{"formula": "Ga2Al2AsSb3", "sg": "P3m1", "case": "+2% biaxial strain in the (11-20) plane", "xc": "DFT-r2SCAN", "lowest zone-centre optic mode frequency (negative when imaginary) [cm⁻¹]": 42.31}
{"formula": "Cu4Si", "sg": "Im-3m", "xc": "PET-MAD-S 1.6 (machine-learned potential)", "lowest zone-centre optic mode frequency (negative when imaginary) [cm⁻¹]": -94.20}
{"formula": "carbon disulfide", "sg": "Cmce", "case": "at a pressure of 1.5 GPa", "xc": "DFT (LDA)", "lowest zone-centre optic mode frequency (negative when imaginary) [cm⁻¹]": 74.39}
{"formula": "Ni₄SnSiO₈", "sg": "F4̄3m", "case": "at a pressure of 2 GPa", "xc": "SevenNet-l3i5 (machine-learned potential)", "lowest zone-centre optic mode frequency (negative when imaginary) [cm⁻¹]": 123.1}
{"formula": "InGa₃Te₂S₂", "sg": "P3m1", "case": "at a pressure of 3 GPa", "xc": "r2SCAN+D3(BJ)", "lowest zone-centre optic mode frequency (negative when imaginary) [cm⁻¹]": 28.92}
{"formula": "YRu2P2", "sg": "I4/mmm", "xc": "DFT-r2SCAN", "lowest zone-centre optic mode frequency (negative when imaginary) [cm⁻¹]": 96.17}
{"formula": "SnGeSi", "sg": "C2/m", "case": "ε_biax = -2.4% in the (100) plane, all other strains zero", "xc": "PET-OMAD-S (machine-learned potential)", "lowest zone-centre optic mode frequency (negative when imaginary) [cm⁻¹]": 46.39}
{"formula": "silver aluminium sulfide", "sg": "Pna2₁", "case": "at a pressure of 2 GPa", "xc": "DFT-r2SCAN", "lowest zone-centre optic mode frequency (negative when imaginary) [cm⁻¹]": 34.92, "one-third of the trace of the high-frequency dielectric tensor": 5.283, "static refractive index n(0) averaged over directions": 2.299, "experiment": "AgAlS2 (chalcopyrite, I-42d) at ambient pressure: refractive index = 2.3"}
{"formula": "FeAu₂Rh", "sg": "I4̄m2", "case": "at a pressure of 4 GPa", "xc": "DFT-HSE06", "lowest zone-centre optic mode frequency (negative when imaginary) [cm⁻¹]": 115.2}
{"formula": "Ca2Ge3O8", "sg": "C2/m", "xc": "DFT-r2SCAN", "lowest zone-centre optic mode frequency (negative when imaginary) [cm⁻¹]": 131.4, "one-third of the trace of the high-frequency dielectric tensor": 3.401, "static refractive index n(0) averaged over directions": 1.844}
{"formula": "Ba2ZrGeO6", "sg": "P4/mmm", "xc": "rigid-ion Morse (force field)", "lowest zone-centre optic mode frequency (negative when imaginary) [cm⁻¹]": -150.4}
{"formula": "MoC", "sg": "Cmcm", "case": "at 12 GPa", "xc": "vdW-DF2", "lowest zone-centre optic mode frequency (negative when imaginary) [cm⁻¹]": 122.8}